Calculated properties

We ran r2SCAN on CuPt-ordered In₀.₅Ga₀.₅P and found that its computed bandgap is 1.12 eV. Experiment gives it a band gap of 1.85 eV (CuPt-ordered, 298 K, ordered alloy, smallest gap observed).
When HfPtSi (space group F-43m) (+1.5% biaxial strain in the (111) plane, other dimensions held) is calculated with PBE0@PBE, the computed bandgap is 2.04 eV.
When antifluorite Rb2S (space group Fm-3m) (at 4 GPa) is calculated with HSE03, the computed bandgap is 3.19 eV.
We ran HSE06@PBE on InCl (indium(I) chloride) (space group #225) and found that its computed bandgap is 1.97 eV.